DFT results

| Compound | Space group | Case | Method | E_strain [meV per atom] | Mean in-plane stress σ∥ (positive = tensile) [GPa] |
|---|---|---|---|---|---|
| Cd1 In1 O4 Sc1 | R3m | +0.8% (0001) biaxial strain | AM05 | 1.402 | 2.003 |